Simulation summary

| Formula | Symmetry | Method | Remark | Result |
|---|---|---|---|---|
| WCrF7 | No. 2 | r2SCAN+U+rVV10 | the magnetic order is undecided | site magnetic moment (max.) 2.40 μ_B; magnetization 0.00 T; magnetic energy difference ΔE = E_other − EFM (lowest-energy other order) -3 meV per magnetic atom |
| VZr2SrN5 | No. 11 | DFT-r2SCAN | the magnetic order is undecided | site magnetic moment (max.) 0.16 μ_B; magnetization 0.00 T; unsigned degree of spin polarisation at EF 0.00 %; magnetic energy difference ΔE = E_other − EFM (lowest-energy other order) -1 meV per magnetic atom |
| Mn4W3Ti | No. 115 | DFT-r2SCAN | - | site magnetic moment (max.) 3.44 μ_B; magnetization 0.00 T; unsigned degree of spin polarisation at EF 0.00 % |
| Be2La2GeSi | No. 187 | DFT-r2SCAN | - | site magnetic moment (max.) 0.20 μ_B; magnetization 0.13 T; unsigned degree of spin polarisation at EF 33 % |
| Y7Ge | Fm-3m | DFT-r2SCAN | - | site magnetic moment (max.) 0.10 μ_B; magnetization 0.04 T; unsigned degree of spin polarisation at EF 55 % |
| TiNi3Sb4 | P3m1 | r2SCAN+rVV10 | - | site magnetic moment (max.) 0.37 μ_B; magnetization 0.00 T; unsigned degree of spin polarisation at EF 1 % |
| AgOF | P-1 | DFT-r2SCAN | - | site magnetic moment (max.) 0.52 μ_B; magnetization 0.00 T; magnetic energy difference ΔE = E_other − EFM (lowest-energy other order) -12 meV per magnetic atom |
| TaRhNi4O8 | No. 71 | r2SCAN+U | - | site magnetic moment (max.) 1.68 μ_B; magnetization 0.00 T; magnetic energy difference ΔE = E_other − EFM (lowest-energy other order) -88 meV per magnetic atom |
| VCa5P4 | No. 156 | DFT-r2SCAN | - | site magnetic moment (max.) 2.11 μ_B; magnetization 0.00 T |
| Mn3Hg2O8 | No. 12 | r2SCAN+U | - | site magnetic moment (max.) 2.68 μ_B; magnetization 0.00 T; magnetic energy difference ΔE = E_other − EFM (lowest-energy other order) -1 meV per magnetic atom |
| AlFe3Mn8Li4O16 | No. 115 | DFT-HSE06 | - | site magnetic moment (max.) 4.01 μ_B; magnetization 0.15 T; magnetic energy difference ΔE = E_other − EFM (lowest-energy other order) -202 meV per magnetic atom |
| TaGa2Se5 | No. 1 | r2SCAN+rVV10 | - | site magnetic moment (max.) 0.40 μ_B; magnetization 0.00 T; magnetic energy difference ΔE = E_other − EFM (lowest-energy other order) -38 meV per magnetic atom |
| Fe3H | No. 139 | DFT-r2SCAN | - | site magnetic moment (max.) 2.77 μ_B; magnetization 2.45 T; unsigned degree of spin polarisation at EF 43 %; magnetic energy difference ΔE = E_other − EFM (lowest-energy other order) 97 meV per magnetic atom |
| TaCoNaO4 | No. 14 | r2SCAN+U | the magnetic order is undecided | site magnetic moment (max.) 2.60 μ_B; magnetization 0.45 T; magnetic energy difference ΔE = E_other − EFM (lowest-energy other order) -1 meV per magnetic atom |
| Fe2ZnS4 | No. 40 | DFT-r2SCAN | - | site magnetic moment (max.) 3.46 μ_B; magnetization 0.00 T; magnetic energy difference ΔE = E_other − EFM (lowest-energy other order) -427 meV per magnetic atom |
| Al9Co2Fe8Si | No. 83 | DFT-r2SCAN | - | site magnetic moment (max.) 2.01 μ_B; magnetization 0.00 T; unsigned degree of spin polarisation at EF 0.00 % |